Ir3 Mg2 Zn6, (100) film, about 9 Å thick (on the ordered crystal's own axes) / DFT-PBEsol / a-axis length: 3.702 Å / cell length b: 9.690 Å / mean nearest-neighbor separation: 2.566 Å / vertical distance between the top and bottom atoms: 7.757 Å
monoclinic Bi3 Sb1 Se3 (P2_1/m, No. 11), Mg-on-Bi substitution (MgBi) (next to 1 Sb and 5 Se), 1 in 12 / DFT-r2SCAN / a-axis length: 9.001 Å / cell length b: 4.235 Å / unit cell dimension c: 12.04 Å / ⟨d⟩ from the doped site to its 6 NNs: 2.857 Å / relative variation of the volume per atom: -0.773 %